Computed values

At the N12 level, RbCaH2F (space group P4/mmm) (+0.8% uniaxial strain along [100]) (remark: without LO-TO splitting) shows a highest zone-center phonon frequency of 1101 cm-1. At the DFT-r2SCAN level, 2H-AgAlO2 (uniaxial [1-100] strain of +1.5%) shows a lowest optical phonon at the zone centre (negative if imaginary) of 47.53 cm⁻¹, a mean lattice thermal conductivity at 300 K of 39.70 W/(m K), a lattice thermal conductivity across the c axis at 300 K of 42.03 W/(m K), a lattice thermal conductivity along the c axis at 300 K of 35.04 W/(m K) and a mean lattice thermal conductivity at 300 K with a single isotope of each element of 40.22 W/(m K).